Simulation summary

BEEF-vdW predicts that the point defect Ag_Rh (next to 8 Rh and 4 V) in GaRh6V (space group No. 123) (1 in every 24 substituted) (remark: doubtful: it includes the strain energy of another functional's geometry) has a substitution energy E_sub of 1.4 eV.

vdW-DF2 gives the point defect Ag_Mg in HgMgP4Si2 (space group No. 82) (1 in every 8 substituted) (remark: doubtful: it includes the strain energy of another functional's geometry) a substitution energy E_sub of 2.5 eV.

hybrid DFT (HSE06) gives the point defect Ru_Nb in EuKNaNbO5 (space group No. 129) (1 in every 4 substituted) (remark: doubtful: it includes the strain energy of another functional's geometry) a substitution energy E_sub of 8.4 eV.

DFT (LDA) gives Ca substituting for Sc in Sc3IrO6 (space group R-3) (1 in 12) (remark: doubtful: it includes the strain energy of another functional's geometry) a substitution energy E_sub of 2.1 eV.

DFT (r2SCAN) gives the point defect Ca_Sn in α-SSn (1 in every 16 substituted) a substitution energy E_sub of -3.3 eV.

DFT-PBEsol gives Hf substituting for Sc in ScNbAs (space group P4/nmm) (1 in 8) a substitution energy E_sub of 0.4 eV.

PET-OMat-S (machine-learned potential) gives Br substituting for S in CsYbS2 (space group P63/mmc) (1 in 16) a substitution energy E_sub of 0.6 eV.

hybrid DFT (HSE06) predicts that the point defect Mo_Fe in BFe2 (space group No. 140) (1 in every 16 substituted) (remark: doubtful) has a substitution energy E_sub of 0.5 eV.

DFT-PBEsol predicts that the point defect Cu_Co in CoHfSi (space group No. 129) (1 in every 8 substituted) has a substitution energy E_sub of 0.9 eV.

MS-PBEl predicts that Ir substituting for Ru (site 1 of 2) in Hf5Ru3 (space group P4/mmm) (1 in 12) (remark: doubtful: it includes the strain energy of another functional's geometry) has a substitution energy E_sub of -0.5 eV.

DFT (r2SCAN) predicts that the point defect Te_Cl in CClO2Pb (space group No. 12) (1 in every 8 substituted) has a substitution energy E_sub of 3.1 eV.

HSE06+D3(BJ) predicts that the point defect Sb_Mo (next to 4 S and 2 Se) in MoS3SeV (space group No. 1) (1 in every 4 substituted) (remark: doubtful: it includes the strain energy of another functional's geometry) has a substitution energy E_sub of 4.7 eV.